Task: estimate the rev-vdW-DF2//r²SCAN+rVV10 result for the reaction O-H* + V(NMe2)4 → O-V(NMe2)3* + HNMe2 (first ligand exchange) on α-cristobalite SiO<sub>2</sub>(101) with 4.9 single Si-OH groups per nm² (A = 1.63 nm² per surface cell) (remark: r2SCAN+rVV10 missed its lab check on barriers; a lower path may exist).
Answer: activation energy from the adsorbed state 0.07 eV, transition-state energy relative to the separated reactants -0.80 eV, reverse activation energy from the adsorbed products 0.30 eV and overall reaction barrier, maximum energy rise from any state to a subsequent state, including product desorption 0.16 eV